r2SCAN meta-GGA gives a neutral ruthenium-on-molybdenum antisite defect (Ru_Mo) in tetragonal Al₃MoRu₄ (space group I4/mmm, tetragonal) (32-atom cell, from the pure elements) a defect formation energy of 1.64 eV. PBEsol+DMFT gives tetragonal Cr₂TaW (space group P4/mmm, tetragonal) a largest lasting moment of a d shell in the paramagnet of 0.102 μB and a largest instantaneous moment of a d shell of 1.851 μB. HSE06 hybrid DFT predicts that a (100)-oriented surface of orthorhombic AsCdPSr₂ (space group Cmc2₁, orthorhombic) (8.7 Å film) has a computed band gap of 0.96 eV. r2SCAN+D4 predicts that a neutral calcium monovacancy (V_Ca) in tetragonal CaN₂Si (space group I4̄2d, tetragonal) (64-atom cell) has a net spin moment of the cell of 2 μB and a largest spin moment on one atom of 0.154 μB. DFT (PBEsol) gives the (100) surface of Sc2O (space group I41/amd) (10.9 Å film) a surface energy of 1.27 J/m2. optB88-vdW gives a (0001)-oriented surface of rhombohedral Ni₃Ta (space group R3̄m, rhombohedral) (12.8 Å film) a work function of 4.69 eV. TM gives a neutral Ta vacancy (site 2 of 4) in Ta15Ru (space group Pm-3m) (32-atom cell) a density of states within about 0.4 eV of the Fermi level of 1.132 states/eV per atom. DFT (PBEsol) gives a neutral titanium monovacancy (V_Ti) in trigonal Ba₃MnO₉Ti₂ (space group P3̄m1, trigonal) (30-atom cell) (remark: doubtful) a computed widest gap near the Fermi level of 0.326 eV. r2SCAN meta-GGA predicts that aluminum substituting for boron (Al_B) in orthorhombic BTi (space group Pnma, orthorhombic) (1 in 16) has a lattice constant a of 6.168 Å, a lattice constant b of 3.088 Å, a lattice constant c of 4.600 Å, a mean distance from the doped site to its 2 nearest neighbours of 2.091 Å and a change in volume per atom of 3.379 %. SevenNet-0 (machine-learned potential) gives Co2PdCuO (space group P4/mmm) a volume of 11.8 Å³/atom. DFT (PBEsol) gives orthorhombic Bi₃S₆Sb (space group Cmc2₁, orthorhombic) a volume of 25.4 Å³/atom. DFT-LDA gives a (112̄0)-oriented surface of rhombohedral BrF₆Rb (space group R3̄m, rhombohedral) (11.7 Å film) a computed band gap of 3.96 eV.